With r²SCAN+U, we obtain for MgNiO₃ (Pnma, no. 62) an elastic constant C11 of 416 GPa, an elastic constant C12 of 109 GPa, an elastic constant C13 of 146 GPa, an elastic constant C22 of 364 GPa, an elastic constant C23 of 102 GPa and an elastic constant C33 of 346 GPa.

With r²SCAN, we obtain for GeO2 (Ama2) an elastic constant C44 of 19.7 GPa, an elastic constant C55 of 17.5 GPa and an elastic constant C66 of 19.0 GPa.

With r²SCAN+rVV10, we obtain for PtSe₂ (platinum(IV) selenide) (Pbca, no. 61) an elastic constant C11 of 158 GPa, an elastic constant C12 of 20.3 GPa, an elastic constant C13 of 26.3 GPa, an elastic constant C22 of 212 GPa, an elastic constant C23 of 18.5 GPa and an elastic constant C33 of 31.4 GPa.

Calculations on GdSI (Pmmn, no. 59) with r²SCAN+rVV10 yield an elastic constant C44 of 7.6 GPa, an elastic constant C55 of 12.4 GPa and an elastic constant C66 of 20.1 GPa.